formula & functional & result \\
\hline
Ga-for-Si substitution in layer 4 of a-Ti$_{0.33}$(Si,Ge)0.67/Si$_{0.5}$Ge$_{0.5}$ interface sample 2 (site 1, NN: 1 Ge + 3 Si) & r2SCAN (VASP, unrelaxed, k points: 4) & segregation energy relative to the bulk 0.164 eV; shift in the Schottky barrier for electrons 0.436 eV \\
silicon contacted by amorphous Ti$_{0.50}$Si$_{0.50}$ (sample 14) with S in place of Si at site 1 of plane 3 (4 neighboring Si atoms) & PET-MAD (a learned potential, unrelaxed) & segregation energy relative to the bulk -0.418 eV \\
oxygen adsorbed on Rh(111) strained by +2% & PET-MAD (a learned potential) & E$_{ads}$(O) at 1/4 ML -3.10 eV; differential O adsorption energy from 1/4 to 1/2 ML -2.54 eV; adsorption energy of oxygen on increasing the coverage from 1/2 to 1 ML -1.61 eV; surface-normal vibrational wavenumber of O at 1/4 ML 491 cm-1 \\
Mo Σ3(110) twist GB + S_Mo (loose site) + S_Mo (tight site) & DFT (r2SCAN) & GB segregation energy E$_{seg}$ per defect -1.38 eV; grain boundary energy (GBE) -1.39 J m⁻²; excess volume ΔV/A 1.21 angstrom; RA 1.006 fΩ m² \\